We ran r²SCAN on r²SCAN+rVV10 geometries on a surface Ti atom (bonded to H and 5 N; 0.1 Å above the adsorbate-free surface's top heavy atom) beside adsorbed atomic H on pristine TiN (100) facet (adsorption density 0.86 nm⁻²) and found that its Bader charge of Ti (ground state) is 1.88 e and its Bader charge of Ti (with the core hole, counting its charge) is 1.50 e.
When a surface Ti atom (bonded to 5 O, and to Cl of the adsorbate; 0.7 Å below the adsorbate-free surface's top heavy atom; one of 3 alike) beside the adsorbed product of the step HfCl4 → HfCl3* + Cl* on clean (101)-oriented anatase-type TiO2 surface (adsorption density 0.86 nm⁻²) is calculated with r²SCAN on r²SCAN+rVV10 geometries (remark: the product may have lower forms), the Bader charge of Ti (ground state) is 2.29 e and the range of the initial-state Ti 2p3/2 shifts over the like atoms (highest less lowest) is 0.24 eV.
When a surface Ti atom (bonded to H and 8 Si, and to Si of the adsorbate; level with the adsorbate-free surface's top heavy atom) beside reacted SiH2I2 (split into SiH2 (on Si and Ti) and 2 × I (on Ti)) on clean C54-TiSi2(001) slab (adsorption density 0.64 nm⁻²) is calculated with r²SCAN on r²SCAN+rVV10 geometries (remark: the thin slab distorts; the surface is metastable, as it has a lower form; other products may be lower), the Bader charge of Ti (ground state) is 1.29 e and the Bader charge of Ti (with the core hole, counting its charge) is 0.88 e.